* perovskite SrZrO3 with 1 Mg for Zr and 1 O vacancy in 8 formula units, lowest arrangement found, stress-free, space group P1: r²SCAN+rVV10 (remark: not checked against measurements) effective coordination number of Zr 5.8, largest displacement of Zr from its ideal site 0.18 Å, mean bond length of Mg 2.039 Å, shortest bond of Mg 1.961 Å, effective coordination number of Mg 4.9, largest displacement of Mg from its ideal site 0.14 Å